First-principles data

With r2SCAN on r2SCAN+rVV10 geometries, we obtain for a surface Ru atom (bonded to 9 Ru, and to Cl and W of the adsorbate; 0.1 Å above the adsorbate-free surface's top heavy atom; one of 2 alike) beside the adsorbed product of the step WCl5 → WCl4* + Cl* on clean Ru(0001) surface (areal coverage of 0.99 per square nanometer) (remark: the product may have lower forms) a net Bader charge of the ruthenium atom in the ground state of 0.02 e, a Bader charge of Ru with the core hole (hole charge included) of -0.26 e and a range of initial-state Ru 3d5/2 core-level shifts among like atoms (max − min) of 0.12 eV.